| Crystal | System | Theory | Remark | log k (base 10, k in s⁻¹) for the surface reaction from the adsorbed state at 250 °C |
|---|---|---|---|---|
| non-crystalline SiO2 with 4.1 surface OH groups per square nanometer | reaction O-[C2H6ClSi]* + Hf(NMe2)4 → O-Hf(NMe2)3* + [C2H6ClSi]NMe2 (Hf(NMe2)4 = tetrakis(dimethylamido)hafnium) at a full inhibitor layer of dichlorodimethylsilane (bound by SiMe2Cl2 + H* → SiC2H6Cl* + HCl; 2.8 per nm²), less one molecule per cell,, 1.45 nm² slab cell, gas phase at 10 Pa | transition-state theory on HSE06-D3(BJ)//r2SCAN+rVV10 | not checked against measurements; from a constrained structure, not a true saddle; one patch of a glass that a learned potential made; the slab has a lower form; the true top may be higher; with estimated vibrations | 0.5 |
| amorphous Si3N4 with 4.3×10¹⁴ cm⁻² NH2 and 4.3×10¹⁴ cm⁻² NH | reaction [C2H3O2]* + HfCl4 → Cl* + [C2H3O2]HfCl3 at a full inhibitor layer of acetic acid (bound by AcOH + NH2* → C2H3O2* + NH3; 4.3 per nm²), less one molecule per cell,, 1.16 nm² slab cell, gas phase at 10 Pa | transition-state theory on rev-vdW-DF2//r2SCAN+rVV10 | not checked against measurements; its edge-sharing tetrahedra may be unusually reactive; one patch of a glass that a learned potential made; the slab has a lower form; with estimated vibrations | -8.6 |
| clean (0001) facet of Ru | reaction RuO4 → RuO4* (between the inhibitors) at a full inhibitor layer of CF3COOH (bound by CF3COOH → C2O2F3* + ½ H2; 6.3 per nm²), less one molecule per cell,, 1.57 nm² slab cell, gas phase at 10 Pa | transition-state theory on rev-vdW-DF2//r2SCAN+rVV10 | not checked against measurements; from a constrained structure, not a true saddle; the inhibitors move aside, over an unknown barrier; the top may be a constrained point on the way into the layer; with estimated vibrations | 1.4 |
| amorphous Al2O3 with 7.2 OH per nm² | reaction nPrCOOH → C4H7O2* + H* (by O-H scission; nPrCOOH = butanoic acid), 1.11 nm² cell, gas at 10 Pa | transition-state theory on optB88-vdW//r2SCAN+rVV10 | r2SCAN+rVV10 missed its lab check on sticking probabilities; one patch of a glass that a learned potential made; the slab has a lower form; with estimated vibrations | 10.2 |
| amorphous HfO2 with 6.7 OH per nm² | reaction O-H* + Hf(NMe2)4 → O-Hf(NMe2)3* + HNMe2 (Hf(NMe2)4 = tetrakis(dimethylamido)hafnium) at a full inhibitor layer of butylphosphonic acid (bound by BuPO3H2 + OH* → PC4H10O3* + H2O; 3.3 per nm²), 1.19 nm² cell, gas at 10 Pa | transition-state theory on ωB97M-V//r2SCAN+rVV10 | not checked against measurements; from a constrained structure, not a true saddle; one patch of a glass that a learned potential made; with estimated vibrations | -8.8 |